When AlB2N3 (Imm2, orthorhombic) (-1.5% [010] uniaxial strain) is calculated with optPBE-vdW, the volume is 7 Å³/atom.
When In2AlP2As (P3m1) is calculated with DFT (PBEsol), the transverse speed of sound in a polycrystal is 2.776 km/s and the elastic Debye temperature is 317.2 K.